{"formula": "SrB2C6", "sg": "P6/mmm", "case": "temperature: 300, doping: 20", "xc": "r2SCAN", "inertial (conductivity) effective mass at 300 K with 10²⁰ electrons/cm³ [m0]": 0.17, "Fermi surface complexity factor at 300 K for an electron concentration of 10²⁰ cm⁻³": 2.8, "hole m*_cond at p = 10²⁰ cm⁻³ and 300 K [m0]": 0.18, "Nv*K* for holes (p = 10²⁰ cm⁻³, T = 300 K)": 3.3, "two-signed Seebeck coefficient at 300 K [μV/K]": -1}